Q: What does TASK on r²SCAN geometries give for the F-43m GaP host with beryllium incorporated at 3.12% of the gallium lattice positions (7.7×10²⁰ cm⁻³) (periodically doped with neutral impurities, r2SCAN cell parameters from before doping, excluding SOC) (remark: not checked against measurements)?
A: The number of valence-band holes per acceptor is 1.

Task: estimate the HSE result for a Bi substitutional on Sn in rutile tin(IV) oxide in P42/mnm (charge 0, spin 1/2, about D2h symmetry, nucleus: Sn with 6 O at 2.06 to 2.07 Å, 5.73 Å from the atom with the most spin, mean of 8 alike) (remark: the isotropic part lacks core polarization).
Answer: isotropic component of the tin-119 hyperfine tensor -40.5 MHz and ¹¹⁹Sn dipolar hyperfine coupling T (A∥ = a_iso + 2T) -0.30 MHz

Task: estimate the ωB97X-D3(BJ) result for the gas-phase protolysis MoH2(O)Cl2 + H2 → MoH3(O)Cl + HCl.
Answer: reacting Mo-Cl bond length in reactant 1 2.27 Å, MBO(Mo–Cl) for the reacting bond in the first reactant 1.02, Hirshfeld charge of Mo in the first reactant 0.71 e, H-H bond length (reacting bond, second reactant) 0.76 Å and Mayer bond order of the reacting H–H bond in the second reactant 1.00

Q: What does DD-RSH-CAM give for Bi on Mg's site in rutile MgF2 in P42/mnm?
A: The distance between Bi and its nearest neighbor F in the -3 charge state is 2.32 Å, the off-center displacement of Bi (charge state -3) is 1.06 Å, the distance between Bi and its nearest neighbor Mg in the -4 charge state is 2.72 Å, the off-center displacement of Bi (charge state -4) is 1.12 Å, the distance between Bi and its nearest neighbor Mg in the -5 charge state is 2.79 Å and the off-center displacement of Bi (charge state -5) is 1.73 Å.

Task: estimate the HSE result for a Cd substitutional on Si in zinc-blende Si0.5Ge0.5 (an ordered alloy, charge 0, spin 1, about C3v symmetry, nucleus: Ge with 3 Si at 2.37 Å and 1 Cd at 2.50 Å, 4.21 Å from the atom with the most spin) (remark: the ground state is unsure; probably depends on the cell's size; rough, as it's sensitive to the k-mesh; the isotropic part lacks core polarization).
Answer: isotropic ⁷³Ge hyperfine constant 4.82 MHz and anisotropic ⁷³Ge hyperfine coupling constant b (A∥ = a + 2b) 0.36 MHz

Q: What does r²SCAN give for B on Al's site next to Y on Al's site in wurtzite AlN in P63mc (charge 0)?
A: The Al Bader charge (one atom, 3.3 Å from the defect center) is 2.40 e, the N Bader charge (one atom, 3.5 Å from the defect center) is -2.31 e, the mean QTAIM charge q(Al) of 2 atoms 3.8 Å from the centre of the defect is 2.40 e and the Al Bader charge (one atom, 4.2 Å from the defect center) is 2.40 e.

Task: estimate the ωB97M-V//r²SCAN+rVV10 result for the reaction O-SiMe3* + [AlMe2(OiPr)]2 → O-Al2Me3(OiPr)2* + SiMe4 (inhibitor's displacement; following O-H* + SiMe3(NMe2) → O-SiMe3* + HNMe2; the grafted Si is bonded to one O of the surface) on hydroxylated α-Al2O3(0001) surface (15.3 bridging OH nm⁻²) (slab model with a 1.37 nm² lateral cell) (remark: not checked against measurements).
Answer: activation barrier relative to the adsorbed state 4.06 eV, apparent activation energy (TS relative to the separated reactants) 2.95 eV, Eb,rev referenced to the adsorbed products 4.47 eV and overall barrier height, largest energy difference between any state and a later, higher one, counting desorption 4.06 eV

Task: estimate the optB88-vdW//rev-vdW-DF2 result for the reaction Ti(N(CH3)2)2Cl2* + SiCl3* → Ti(N(CH3)2)2Cl* + SiCl4* on Si/Ti-terminated Ti5Si3(0001) (remark: this method puts whole depositions too far uphill; the program warned about an electronic state).
Answer: ΔE_rxn (species adsorbed separately) 1.11 eV

Q: What does r²SCAN give for P63mc 4H-SiC with 1.56% substitution of C by Bi (7.6×10²⁰ cm⁻³) (supercell with periodic neutral dopants, hexagonal site neighbouring 4 Si, lattice constants from r2SCAN for the undoped host, 3m site) (remark: not checked against measurements; another form is close in energy, and other methods may prefer it)?
A: The average bond length around Bi is 2.351 Å, the shortest nearest-neighbour bond length at the bismuth atom is 2.349 Å, the d_max(Bi–NN) is 2.355 Å, the displacement Δr of Bi relative to the host lattice site is 0.01 Å, the mean radius R1 of the replaced atom's first coordination shell in the dopant-free host is 1.886 Å and the mean linear strain ε_lin if the fixed-cell constraint were released is 0.633 %.

Task: estimate the r²SCAN result for a Ti substitutional on Mo in molybdenum monophosphide (MoP) in P-6m2 (remark: not checked against measurements).
Answer: heat of solution of titanium (references: bulk Ti and bulk Mo) -0.95 eV

Q: What does transition-state theory with Eckart tunneling on PBE0-D3(BJ)//ωB97X-D3(BJ) give for the gas-phase conversion of SiH2I2 to PH2SiHI2 via protonolysis by PH3 with release of H2 (remark: the same calculation in ωB97M-V missed its lab check on rates)?
A: The log10 of the high-pressure-limit rate constant (cm³ molecule⁻¹ s⁻¹) at 100 °C is -39.8, the log10 of the high-pressure-limit rate constant (cm³ molecule⁻¹ s⁻¹) at 200 °C is -34.6, the log10 of the high-pressure-limit rate constant (cm³ molecule⁻¹ s⁻¹) at 300 °C is -30.9 and the log10 of the high-pressure-limit rate constant (cm³ molecule⁻¹ s⁻¹) at 400 °C is -28.3.

Task: estimate the r²SCAN on r²SCAN+rVV10 geometries result for a free-standing (110) film of 8 cation layers cut from monoclinic (P21/c) Hf0.5Zr0.5O2 (Hf and Zr in alternate planes, with 3 HCl taken up on each face per 38 Å² cell) (remark: not checked against measurements).
Answer: surface energy (mean of both faces, relative to the crystal and free HCl at 0 K) -0.21 J m⁻², E_rel w.r.t. monoclinic P21/c bulk and HCl(g) at 0 K -62.3 meV per cation, energy of the parent bulk crystal relative to the bulk monoclinic (P21/c) phase 0.3 meV per cation and energy of adsorption on the initially bare film, per HCl (negative when energetically favoured) -1.419 eV

Q: What does DD-RSH-CAM give for a Ca substitutional on Y in orthorhombic yttrium(III) fluoride (remark: a lower state may be missing; a charge may not be stable; this method missed its lab check on levels)?
A: The ZPL (e⁻ capture at q = 0) is 10.29 eV, the relaxation energy for electron capture in charge state 0 is 2.16 eV, the avg. phonon energy (e⁻ capture at q = 0) is 40 meV, the lower-bound Huang-Rhys factor for capture of an electron by the defect with charge 0 is 53.6, the classical energy barrier to non-radiative electron capture by the defect in charge state 0 is 7.65 eV and the emission peak energy for radiative electron capture in charge state 0 is 8.13 eV.

Task: estimate the r²SCAN result for F trapped at a vacancy of Ta in TiTaN2 in I41/amd (F next to 6 N and 2 Ta and 1 Ti, one Ti atom moved from its own site to a site of Ta, including the vacancy's formation, F taken from F2 gas, removed Ta referred to the pure element) (remark: not checked against measurements; the real crystal is probably full of vacancies, unlike this ideal one).
Answer: solution energy E_sol excluding zero-point energy -1.20 eV and heat of solution with zero-point correction -1.15 eV

Q: What does r²SCAN + T-matrix and Boltzmann transport give for C on Zn's site in ZnTe in F-43m (neutral, 1e20 defects/cm³) (remark: this method missed its lab check)?
A: The lattice thermal conductivity (LTC) at T = 200 K is 13.8 W m-1 K-1, the lattice thermal conductivity (LTC) at T = 400 K is 8.18 W m-1 K-1 and the lattice thermal conductivity (LTC) at T = 600 K is 5.67 W m-1 K-1.

Q: What does GGA-PBEsol give for polar orthorhombic (Pca21) Hf0.5Zr0.5O2 with N on 3.12% of the anion sites and compensating vacancies on 1.56% of the O sites ((111) film, biaxial strain ε = -2%, one Hf16Zr16O61N2 quasirandom cell, lowest-lying unconstrained +P to −P path found, 32 f.u.) (remark: not checked against measurements)?
A: The switching barrier Eb is 32.3 meV per formula unit.

Task: estimate the LDA on r²SCAN+rVV10 geometries result for a t-ZrO2 (101) slab in vacuum (P42/nmc, 6 cation layers) (Miller indices referred to the 3.6 × 3.6 × 5.2 Å cell, unpassivated, 1 Sn_Zr per 45 Å² surface cell, dopants in the outermost cation layer) (remark: the same calculation in r2SCAN+rVV10 missed its lab check).
Answer: segregation energy from the film's middle (negative if favorable) -0.179 eV per Sn

Q: What does GGA-PBEsol give for Si self-diffusion along the Σ5 (001) twist grain boundary in diamond-cubic Si (charge 0) (remark: not checked against measurements; not relaxed in its magnetic state)?
A: The change in diffusion activation energy from bulk to boundary (direction of lowest activation energy) is -0.77 eV.

Task: estimate the HSE06 on r²SCAN geometries result for a Zn atom (bonded to 5 O; 3.61 Å from the defect) at an O vacancy (charge 0; the missing O was bonded to 1 Ga and 2 Zn; nearest metals Ga at 1.5 Å, Zn at 1.5 Å, Zn at 2.1 Å, Ga at 3.2 Å and Zn at 3.4 Å) in amorphous Ga-Zn oxide (Ga:Zn = 1:2) (remark: such values missed their lab check; a learned potential made the glass).
Answer: nuclear quadrupole coupling constant C_Q of ⁶⁷Zn 13.0 MHz

Task: estimate the r²SCAN on r²SCAN+rVV10 geometries result for reacted acetylacetone (enol) (split into C5H7O2 (on Hf) and H (on O)) on hydroxylated m-HfO2(-111) termination (per nm²: 2.3 terminal OH, 2.3 μ-OH, 2.3 H2O) (adsorbed at a surface density of 0.76 × 10¹⁴ per cm²) (remark: other products may be lower).
Answer: adsorption-induced vacuum level shift ΔE_vac (relative to the surface without adsorbate) -0.52 eV

Q: What does HSE06 on r²SCAN geometries give for an O atom (bonded to 1 Ga and 3 Zn; 2.51 Å from the defect) at an O vacancy with one H 2.2 Å away (charge -1; as H on metal; the missing O was bonded to 2 Ga and 2 Zn; the metals nearest to the vacant site are Ga at 1.4 Å, Ga at 1.6 Å, Zn at 2.1 Å, Zn at 2.6 Å and Zn at 2.7 Å) in a-Ga-Zn-O (cation ratio Ga:Zn = 1:1) (remark: such values missed their lab check; a learned potential made the glass; metals trap two of the electrons)?
A: The oxygen-17 quadrupolar coupling C_Q is 2.95 MHz.

Task: estimate the ωB97M-V//ωB97X-D3(BJ) result for the reactant adduct in the vapor-phase ligand-exchange step Ga(C2H5)2(CH3) + Al(CH3)3 → Ga(C2H5)(CH3)2 + Al(C2H5)(CH3)2 (2S+1 = 1) (remark: not checked against measurements).
Answer: 298 K enthalpy referenced to the isolated reactants -62.7 kJ/mol

Task: estimate the harmonic transition-state theory on r²SCAN+rVV10//rev-vdW-DF2 result for the reaction Cu(P(CH3)3)(Cp)* + H* → Cu(P(CH3)3)* + CpH* on Cu(111) (remark: the same calculation in rev-vdW-DF2 missed its lab check on barriers; only an estimate, as no saddle converged).
Answer: log10(kf/s⁻¹) at 200 °C, per site at unit coverages 4.9, log10(kf/s⁻¹) at 300 °C, per site at unit coverages 6.4, log10(kf/s⁻¹) at 400 °C, per site at unit coverages 7.5 and log10 of the backward rate constant in site⁻¹ s⁻¹ at 300 °C and unit coverages 10.2

Task: estimate the PBEsol on rescaled r²SCAN geometries result for the bound P–vacancy pair, with the vacancy on the Ta site, in tantalum heminitride (Ta2N) in P-31m (P in V_Ta (5 Ta, 1 N nearby), displaced host N, solution energy with vacancy formation, P from PH3, H2 released, μ_Ta = elemental Ta) (remark: not checked against measurements).
Answer: solution energy E_sol excluding zero-point energy 2.50 eV and heat of solution with the ZPE correction calculated in r2SCAN 2.34 eV

Q: What does r²SCAN+rVV10 give for HfO2 (polar orthorhombic Pca2₁) doped with La on 6.25% of the cation sublattice and charge-balanced by vacancies on 1.56% of O sites (+1% biaxially strained (111) film, disorder represented by a single Hf30La2O63 SQS, concerted polarization flip via Pbcm as the oxygens pass between cations from one side of their plane to the other) (remark: not checked against measurements)?
A: The switching barrier Eb is 157.2 meV per formula unit, the energy of the switched state relative to the initial state, with the dopant sites unchanged is 3.2 meV per formula unit, the Psp (half the switching charge along c) is 67.8 μC/cm² and the Ps along the film normal is 39.0 μC/cm².

Task: estimate the GGA-PBEsol result for a monolayer of NbOI2-type NbOFCl (Cl and F on alternate bridges, with the metals paired across Cl) (in a form with the cell's two metals shifted opposite ways, on its own relaxed lattice) (remark: not checked against measurements).
Answer: energy change on going from the polar form to this one -15.14 meV per 8-atom cell

Q: What does optB88-vdW//rev-vdW-DF2 give for the reaction Rh(Me-amd)(CO)2* → Rh(Me-amd)(CO)* + CO* on Rh(111) precovered with 10.2 H per nm² (1.57 nm² cell, Me-amd: N,N'-dimethylacetamidinate) (remark: the same calculation in rev-vdW-DF2 missed its lab check on clean surfaces' barriers)?
A: The Ea,app (from the gas-phase reactant) is -3.14 eV and the transition-state energy relative to that on the clean surface, both referenced to the gas phase is 0.16 eV.

Task: estimate the r²SCAN result for the recoil ejection of Si(OH) from the surface of 4H-SiC(0001), with one OH on each top Si atom (kick along the outward normal to the group Si(OH) as a whole, which has 3 Si-C bonds to the surface and whose Si lies 2.06 Å below the highest atom, 0.98 nm² cell at 0 K) (remark: Bader's method divides the host's own bonds unreliably).
Answer: Bader charge on the kicked Si atom before the kick 2.86 e and mean Bader charge on the bonded C neighbors before the kick -2.74 e

Q: What does HISS give for H_int in a-InGaSnZnO, In:Ga:Sn:Zn = 2:1:1:2 (remark: a learned potential made the glass; not checked against measurements; in r2SCAN it would probably ionise first at some sites)?
A: The lowest single-hop barrier, standard deviation over sites (q = -1, H moves among the metals) is 0.31 eV.

Q: What does transition-state theory on rev-vdW-DF2//r²SCAN+rVV10 give for the etch step (*O)3Si(NH2) + H2O(g) → (*O)3Si(OH) + NH3(g) (H2O replacing NH2) on α-cristobalite SiO2(101) with 4.9 NH2 per nm² (simulation box with 1.63 nm² in-plane area) (remark: r2SCAN+rVV10 missed its lab check on barriers; the surface is metastable, as it has a lower form)?
A: The log₁₀[r(1 Torr, 25 °C)/s⁻¹] for reaction from the gas phase (r per free site) is -11.9, the log₁₀[r(1 Torr, 250 °C)/s⁻¹] for reaction from the gas phase (r per free site) is -6.1, the log₁₀[r(1 Torr, 600 °C)/s⁻¹] for reaction from the gas phase (r per free site) is -2.9, the log10 of the rate constant in s⁻¹ for reaction from the adsorbed state at 25 °C is -9.1, the log10 of the rate constant in s⁻¹ for reaction from the adsorbed state at 250 °C is -0.2 and the log10 of the rate constant in s⁻¹ for reaction from the adsorbed state at 600 °C is 4.5.

Q: What does GGA-PBEsol give for Si diffusion along the Σ3 (111)[1-10] symmetric tilt grain boundary in fcc Al (remark: the same calculation in r2SCAN missed its lab check)?
A: The migration energy of the Si–vacancy pair on Al sites along [1-10] is 0.53 eV, the migration energy of the Si–vacancy pair on Al sites along [11-2] is 0.53 eV, the Em of the Si interstitial/interstitialcy along [1-10] is 0.20 eV and the Em of the Si interstitial/interstitialcy along [11-2] is 0.20 eV.

Q: What does optB88-vdW//rev-vdW-DF2 give for NH3 adsorbed on CH2CHCH2-precovered Ir(111) with 1.9 CH2CHCH2 per nm² (slab area 1.03 × 10⁻¹⁴ cm² per cell) (remark: the same calculation in rev-vdW-DF2 missed its lab check on clean surfaces)?
A: The surface binding energy of the adsorbate, Eb (negative if bound) is -0.96 eV and the adsorption energy difference from the bare surface (positive if weaker) is 0.31 eV.